DFT results

We ran r²SCAN on Fe$_6$Ge$_2$B [P$\bar{6}$2m, hexagonal] and found that its shear modulus is 86 GPa and its Young's modulus is 222 GPa.